With r²SCAN+rVV10, we obtain for an N atom (in C11H25HfN3; bonded to H, 2 C and Hf; donating an H bond to O) of reacted HfCp(NMe2)3 (turned into C11H25HfN3 (with H2 from the slab, on O)) on hydroxylated β-Ga2O3(010), with 5.8 terminal OH and 5.8 bridging OH per nm² (coverage 0.73 per nm²) (remark: other products may be lower) a bonded N–H distance of 1.03 Å, a bonded N–C distance of 1.48 Å, a bonded N–Hf distance of 2.38 Å, a H···O distance of the donated hydrogen bond of 2.00 Å and a Δz above the uppermost heavy atom of the adsorbate-free surface of 1.0 Å.
With r²SCAN+rVV10, we obtain for an N atom (in Cl4H3N2Si2; bonded to H, N and Si; accepting an H bond from N) of the adsorbed product of the step N-Si(SiCl3)Cl2* + N2H4 → N-Si(SiCl3)Cl(NHNH2)* + HCl (earlier: Si2Cl6 binds at N-H and loses Cl as HCl; SiCl3 = trichlorosilyl) on β-Si3N4(0001) surface with 6.0 NH2 and 6.0 NH groups per nm² (surface coverage 0.67 nm⁻²) (remark: the product may have lower forms) a bonded N–H distance of 1.01 Å, a r(N-N) of 1.43 Å, a bonded N–Si distance of 1.71 Å, an accepted H-bond length (H···acceptor, N donor) of 2.40 Å and a Δz above the uppermost heavy atom of the adsorbate-free surface of 2.1 Å.
Calculations on a surface N atom (bonded to H and Si, and to Al of the adsorbate; 0.1 Å below the adsorbate-free surface's top heavy atom) beside the adsorbed product of the step N-H* + AlMe2(OiPr) → N-AlMe(OiPr)* + CH4 on SiO2(101) (α-cristobalite, 4.9 NH2 nm⁻²) (surface coverage 0.61 nm⁻²) with r²SCAN+rVV10 (remark: one of several forms of this termination; the surface is metastable, as it has a lower form; the product may have lower forms) yield a bonded N–H distance of 1.01 Å, a bonded N–Si distance of 1.68 Å and a nitrogen–aluminum bond distance to the adsorbate of 1.83 Å.